DFT results

We ran SevenNet-0 (machine-learned potential) on YbNi₂As₂ in I4/mmm ((100) plane strained biaxially by -1%) and found that its cell volume per atom is 16.2 Å³ per atom.